We ran r²SCAN on the (21-33) twin boundary in hcp Zr (remark: may depend on the cell's size) and found that its shortest Zr-Zr distance is 2.92 Å.